{"formula": "LuAlCO", "sg": "R-3m", "xc": "DFT-LDA", "remark": "doubtful: it includes the strain energy of another functional's geometry", "formation energy from the elements [eV per atom]": -1.87}
{"formula": "AuC2N3", "sg": "Cmcm", "xc": "DFT-LDA", "remark": "doubtful: it relaxed to a cell whose proportions differ from the given one's by over 8%", "orientationally averaged effective hole mass (harmonic average) [m_0]": 0.509}
{"formula": "VNbS₅", "sg": "Pnma", "xc": "r2SCAN meta-GGA", "mean atomic volume [Å³ per atom]": 30.6}
{"formula": "ordered Cd₀.₂₅Zn₀.₇₅Se₀.₇₅Te₀.₂₅", "sg": "Cm", "xc": "OFR2", "mean atomic volume [Å³ per atom]": 25.1}
{"formula": "ordered HgS₀.₇₅Se₀.₂₅", "sg": "R3m", "xc": "DFT (PBEsol)", "formation energy from the elements [eV per atom]": -0.20}
{"formula": "Ga₄In₂AuAgLa₂", "sg": "C2", "case": "+1.6% biaxial strain in the (001) plane, other dimensions held", "xc": "vdW-DF-C09", "calculated band gap [eV]": 0.00}
{"formula": "Zr₂HfS₆", "sg": "C2/m", "xc": "DFT (PBEsol)", "electron effective mass m* [m_0]": 0.52}
{"formula": "CsKPdH2", "sg": "I4mm", "xc": "PET-MAD-S 1.6 (machine-learned potential)", "frequency of the lowest Γ-point optical mode (negative values denote imaginary frequencies) [cm-1]": 51.49}
{"formula": "In₅N₂P₂As", "sg": "Imm2", "xc": "r2SCANh", "calculated band gap [eV]": 0.38}
{"formula": "ordered MgSe₀.₄Te₀.₆", "sg": "I4̄m2", "xc": "HSE06 hybrid DFT", "electron effective mass m* [m_0]": 0.20}
{"formula": "Hf₄AsPTe₄", "sg": "C2/m", "xc": "DFT (PBEsol)", "density of electronic states g(E) within roughly 0.4 eV on either side of the Fermi level [states/eV per atom]": 0.335}
{"formula": "AuRb₅I₄", "sg": "I4/mmm", "case": "+0.5% biaxial strain in the (001) plane", "xc": "HSE06 hybrid DFT", "calculated min. direct gap [eV]": 3.526}
{"formula": "AlBN₂", "sg": "P3m1", "case": "+2.25% shear strain between [11-20] and [1-100]", "xc": "BLYP", "calculated min. direct gap [eV]": 4.896}
{"formula": "SrLi₄Sb₂", "sg": "R3̄m", "xc": "r2SCAN meta-GGA", "electron effective mass m* [m_0]": 0.38}
{"formula": "Be₃MgH₄F₄", "sg": "C2", "xc": "DFT (PBEsol)", "ε(0)": 4.0}
{"formula": "BaY2O4", "sg": "Cmcm", "xc": "HSE06 hybrid DFT", "remark": "without LO-TO splitting", "top zone-centre optical mode [cm-1]": 584}
{"formula": "Cu₂SrO₂", "sg": "I4₁/amd", "case": "-0.8% uniaxial strain along [110]", "xc": "HSE06 hybrid DFT", "calculated band gap [eV]": 3.14, "measured": "unstrained Cu2SrO2 (tetragonal, I41/amd): band gap = 3.3 eV (direct)"}
{"formula": "InSnNi₂", "sg": "P4/mmm", "xc": "SCAN", "density of electronic states g(E) within roughly 0.2 eV on either side of the Fermi level [states/eV per atom]": 0.308, "⟨vF⟩ [10⁵ m/s]": 7.621}
{"formula": "Pd₂Ta₃", "sg": "I4/mmm", "xc": "HSE06 hybrid DFT", "density of electronic states g(E) within roughly 0.4 eV on either side of the Fermi level [states/eV per atom]": 0.554}
{"formula": "AuNb₃", "sg": "Pm3̄n", "case": "+1% biaxial strain in the (110) plane", "xc": "DFT (PBEsol)", "calculated band gap [eV]": 0.00, "measured": "unstrained AuNb3 (A15, Pm-3n): band gap = 0 eV (a metal, no gap)"}
{"formula": "Zr6ScGa2N3", "sg": "C2/m", "xc": "HSE06 hybrid DFT", "mean atomic volume [Å³ per atom]": 16.7}
{"formula": "Cu2CdPbS2Se2", "sg": "Fmm2", "xc": "DFT-LDA", "remark": "doubtful: it includes the strain energy of another functional's geometry", "formation energy from the elements [eV per atom]": -0.31}
{"formula": "AlGa₂PSb₂", "sg": "Imm2", "xc": "DFT (PBEsol)", "incompressibility [GPa]": 61}
{"formula": "Mn2N", "sg": "P63/mmc", "case": "at 6 GPa", "xc": "HISS", "remark": "without LO-TO splitting", "top zone-centre optical mode [cm-1]": 678}
{"formula": "MoTiGe₄", "sg": "C2/m", "xc": "r2SCAN meta-GGA", "density of electronic states g(E) within roughly 0.2 eV on either side of the Fermi level [states/eV per atom]": 0.336, "ħω_p (directional average) [eV]": 4.713, "orientation-averaged ρλ product [10⁻¹⁶ Ω m²]": 14.91}
{"formula": "In4GaAsSb4", "sg": "R3m", "xc": "DFT (PBEsol)", "mean atomic volume [Å³ per atom]": 32.1}
{"formula": "ZrSe", "sg": "P4/nmm", "xc": "r2SCAN meta-GGA", "cell length a [Å]": 3.653, "c lattice constant [Å]": 6.259, "mass per unit volume [g/cm^3]": 6.767, "⟨dNN⟩ [Å]": 2.743, "average nearest-neighbor distance around Se (CN = 6) [Å]": 2.872}
{"formula": "Ca₈BaAs₆", "sg": "R3̄", "xc": "DFT (PBEsol)", "remark": "without LO-TO splitting", "top zone-centre optical mode [cm-1]": 232}
{"formula": "Y2ScGaN4", "sg": "Pmmm", "case": "on the lattice of Y2ScInN4", "xc": "HSE06 hybrid DFT", "calculated band gap [eV]": 1.42}
{"formula": "SnInAgTeSe₃", "sg": "P1", "xc": "HSE06 hybrid DFT", "largest normal-mode wavenumber at the simulation cell's Brillouin-zone center [cm-1]": 230.7, "mixing energy relative to AgInSnTe₄ and AgInSnSe₄ in the I4̄ structure [meV atom⁻¹]": 4.361}
{"formula": "AgCa₂As", "sg": "Fm3̄m", "xc": "MACE-MPA-0 (machine-learned potential)", "formation energy from the elements [eV per atom]": -0.71}
{"formula": "Ga₃Y₆Mg₂Si", "sg": "I4mm", "case": "-2.4% biaxial strain in the (001) plane, other dimensions held", "xc": "HISS", "calculated band gap [eV]": 0.00}